{"formula": "CuAg3Cd2I8", "sg": "C2, no. 5", "xc": "HSE06 hybrid DFT", "excess enthalpy over a mechanical mixture of I-42m Ag2CdI4 and I-42m Cu2CdI4 [meV atom⁻¹]": 1.688}